* cluster of 6 W atoms on Ag(111), lowest flat-lying form: r2SCAN+rVV10 shortest W-W distance within the cluster 2.26 Å, shortest distance to a surface Ag atom 2.77 Å, net Bader charge on the cluster 1.01 e, net Hirshfeld spin moment on the cluster 0.3 μB, adhesion energy against the free cluster frozen in this shape (positive if bound) 10.13 eV